Simulation summary

[DFT-PBEsol] PbSnSeTe in P21/m, #11, (100) biaxial strain, ε = +2.4%: longest Te bond length in the first coordination shell = 3.364 Å, lattice strain perpendicular to the (100) planes = -1.470 %
[DFT-PBE] ZnMgHg2Cd6Te10 in Pm, #6, (001) biaxial strain, ε = -1%: longest Te bond length in the first coordination shell = 2.875 Å, lattice strain perpendicular to the (001) planes = 0.769 %